Formula, Space group, System, Method, Remark, Result
trigonal La3SeS2, "P-3m1, No. 164", "neutral La monovacancy (VLa) (next to 6 S), 24-atom simulation cell", TM, -, density of states N(E) averaged over approximately E_F ± 0.4 eV 0.509 states/eV per atom
WC-type MoN, -, "substitutional Sb impurity at the Mo site (SbMo), Sb doping level: 5.56%", LDA, -, density of states N(E) averaged over approximately E_F ± 0.4 eV 0.526 states/eV per atom
tetragonal Ca2YCu2, "P4/mbm, No. 127", "neutral Y monovacancy (VY), 30-atom simulation cell", HSE06, -, density of states N(E) averaged over approximately E_F ± 0.4 eV 0.586 states/eV per atom
monoclinic NiPd5C2, "C2, No. 5", -, BEEF-vdW, -, density of states N(E) averaged over approximately E_F ± 0.4 eV 0.435 states/eV per atom
tetragonal Ca3PdAg2, "P4/mmm, No. 123", -, r2SCAN, -, density of states N(E) averaged over approximately E_F ± 0.4 eV 0.536 states/eV per atom
tetragonal BaAu3Si, "I4mm, No. 107", "neutral Ba self-interstitial (Ba_i), 25-atom simulation cell", r2SCAN+SOC, -, density of states N(E) averaged over approximately E_F ± 0.4 eV 0.362 states/eV per atom
monoclinic Hf3Zr4TiN8, "Cm, No. 8", "neutral N self-interstitial (N_i), 48-atom simulation cell", BEEF-vdW, -, density of states N(E) averaged over approximately E_F ± 0.4 eV 0.324 states/eV per atom
tetragonal NbNi2Si2, "I4/mmm, No. 139", -, r2SCAN, -, density of states N(E) averaged over approximately E_F ± 0.4 eV 0.549 states/eV per atom
orthorhombic Mg4La2IrCu, "Amm2, No. 38", "neutral Mg monovacancy (VMg) (next to 2 Cu, 1 Ir, 5 La and 4 Mg), 24-atom simulation cell", sX-LDA, -, density of states N(E) averaged over approximately E_F ± 0.4 eV 0.572 states/eV per atom
hexagonal Ti3Co2Cu3, "P-62m, No. 189", "substitutional Ag impurity at the Cu site (AgCu), 1/9 substitution", LDA, -, density of states N(E) averaged over approximately E_F ± 0.4 eV 0.728 states/eV per atom
tetragonal Sr2Pt4NiSi3, "P-4m2, No. 115", -, PBEsol, -, density of states N(E) averaged over approximately E_F ± 0.4 eV 0.683 states/eV per atom
hexagonal Zr3GaN2, "P6_3/mmc, No. 194", "substitutional As impurity at the N site (AsN), 1/12 substitution", r2SCAN+SOC, -, density of states N(E) averaged over approximately E_F ± 0.4 eV 0.389 states/eV per atom
tetragonal PtPb3Bi, "P4_2/mnm, No. 136", "substitutional In impurity at the Bi site (InBi), 1/8 substitution", PBEsol, -, density of states N(E) averaged over approximately E_F ± 0.4 eV 0.411 states/eV per atom
tetragonal SrYSb, "I4/mmm, No. 139", "substitutional P impurity at the Sb site (PSb), P doping level: 25%", r2SCAN, -, density of states N(E) averaged over approximately E_F ± 0.4 eV 0.918 states/eV per atom
rhombohedral WSiC2, "R3m, No. 160", "substitutional Ge impurity at the C site (GeC) (site 3 of 8), Ge doping level: 3.12%", TM, "doubtful: the cells may differ in a second way, such as a distortion that only some of them made, so their differences needn't come from the stated change", density of states N(E) averaged over approximately E_F ± 0.4 eV 0.276 states/eV per atom
Ca9In3O2, P-3m1, -, MS1, -, density of states N(E) averaged over approximately E_F ± 0.4 eV 0.657 states/eV per atom
cubic Fe, "Fm-3m, No. 225", "Ir at a substitutional site (IrFe), 1/27 substitution", r2SCAN, -, density of states N(E) averaged over approximately E_F ± 0.4 eV 0.718 states/eV per atom; spin polarisation in the vicinity of the Fermi level -67.02 %; largest local magnetic moment (spin contribution) 2.829 μ_B
monoclinic Nb2V5Mo5, "C2/m, No. 12", -, AM05, -, density of states N(E) averaged over approximately E_F ± 0.4 eV 0.933 states/eV per atom
MgPt2Zn2Ga2, R-3m, "neutral Mg-on-Ga antisite, 28-atom cell", r2SCAN, -, density of states N(E) averaged over approximately E_F ± 0.4 eV 0.256 states/eV per atom
cubic HfAu2Al, "Fm-3m, No. 225", "substitutional Pt impurity at the Au site (PtAu), 1/16 substitution", PBEsol, doubtful, density of states N(E) averaged over approximately E_F ± 0.4 eV 0.276 states/eV per atom
Ti2PdN, P63/mmc, -, r2SCAN+SOC, -, density of states N(E) averaged over approximately E_F ± 0.4 eV 0.723 states/eV per atom
tetragonal La2Zn5Al3, "P-4m2, No. 115", "neutral La monovacancy (VLa), 40-atom simulation cell", LDA, -, density of states N(E) averaged over approximately E_F ± 0.4 eV 0.447 states/eV per atom
trigonal ZrCuSn, "P31m, No. 157", "neutral Cu self-interstitial (Cu_i), 27-atom simulation cell", r2SCAN, -, density of states N(E) averaged over approximately E_F ± 0.4 eV 0.466 states/eV per atom
TiMo6Al, C2/m, "neutral C interstitial, 24-atom cell", AM05, -, density of states N(E) averaged over approximately E_F ± 0.4 eV 0.656 states/eV per atom